Calculated properties

IrCuAl2 in Cmme | r2SCAN | density of electronic states g(E) within roughly 0.4 eV on either side of the Fermi level: 0.068 states/eV per atom